According to rev-vdW-DF2, the step in which adsorbed MoF₆ and adsorbed Zn react to give adsorbed MoF₅ and adsorbed ZnF on Mo(110) (remark: this method missed its lab check; an adsorbed state has a lower form, perhaps behind a barrier; only an estimate, as no saddle converged; further bonds break past the saddle) has an activation barrier from the separately adsorbed reactants of 0.63 eV.
According to RPBE//rev-vdW-DF2, the reaction CH2CHCHCH2O* + O* → CH2CHCCH2O* + OH* on Ru(10-11) has an activation barrier from the separately adsorbed reactants of 1.24 eV.